Calculated properties

With DFT-PBEsol, we obtain for AgAl₄Cu in #166 a min. optical phonon freq. at Γ (imag. as negative) of 85.55 cm-1, an ab-plane electron-phonon resistivity at room temperature of 5.582 uOhm cm, a phonon-limited resistivity along the c axis at room temperature of 5.990 uOhm cm, a λep of 0.310 and an electronic mean free path at room temperature of 18.50 nm.
Calculations on InGa4PAs4 in R3m with hybrid DFT (HSE06) yield a min. optical phonon freq. at Γ (imag. as negative) of 41.18 cm-1.
Calculations on AlBiF₆ in #148 (at 8 GPa) with DFT (r2SCAN) yield a min. optical phonon freq. at Γ (imag. as negative) of 99.41 cm-1.
Calculations on BGa₅InSb₇ in #160 with DFT (r2SCAN) yield a min. optical phonon freq. at Γ (imag. as negative) of 26.89 cm-1.
With PET-OMAD-S (machine-learned potential), we obtain for ordered In₀.₂₅Ga₀.₇₅As in #25 (+1% biaxial strain in the (010) plane, other dimensions held) a min. optical phonon freq. at Γ (imag. as negative) of 51.61 cm-1.
Calculations on HfSeTe₇Zr₃ in #6 with r2SCAN+D3(BJ) yield a min. optical phonon freq. at Γ (imag. as negative) of 22.64 cm-1.
Calculations on HgMg₂Te₅Zn₂ in #160 (+2.25% shear strain between [0001] and [11-20]) with DFT (r2SCAN) yield a min. optical phonon freq. at Γ (imag. as negative) of 17.26 cm-1.
Calculations on CsRbV2N4 in F-43m (+1% uniaxial strain along [110]) with hybrid DFT (HSE06) yield a min. optical phonon freq. at Γ (imag. as negative) of 74.39 cm-1.
With hybrid DFT (HSE06), we obtain for GeMn₂Se₄ in #65 (remark: not the ground state) a min. optical phonon freq. at Γ (imag. as negative) of 71.12 cm-1.
Calculations on S₂SeSr₂ in #12 (on the lattice of Ba2SeS2) with DFT (r2SCAN) yield a min. optical phonon freq. at Γ (imag. as negative) of -71.25 cm-1, an average electronic part of the relative permittivity of 5.389 and a n∞ (orientational average) of 2.321.
With DFT-PBEsol, we obtain for CsSbSe₂ in #160 a min. optical phonon freq. at Γ (imag. as negative) of 46.98 cm-1.
Calculations on AuHfSc₂ in #123 with PET-OMat-S (machine-learned potential) yield a min. optical phonon freq. at Γ (imag. as negative) of 76.66 cm-1.
Calculations on Pd2In3 in P-3m1 (+2% uniaxial strain along [11-20]) with DFT (r2SCAN) yield a min. optical phonon freq. at Γ (imag. as negative) of 87.79 cm-1.
Calculations on La₂MgO₆Si in #12 (on the lattice of MgLa2TiO6) with DFT-PBEsol yield a min. optical phonon freq. at Γ (imag. as negative) of 41.02 cm-1, an average electronic part of the relative permittivity of 4.698 and a n∞ (orientational average) of 2.167.
With DFT (LDA), we obtain for Mg₅Sr in #191 a min. optical phonon freq. at Γ (imag. as negative) of 25.56 cm-1.
Calculations on titanium orthosilicate (TiSiO₄) in #26 with DFT-PBEsol yield a min. optical phonon freq. at Γ (imag. as negative) of 76.92 cm-1, an average electronic part of the relative permittivity of 3.589 and a n∞ (orientational average) of 1.895.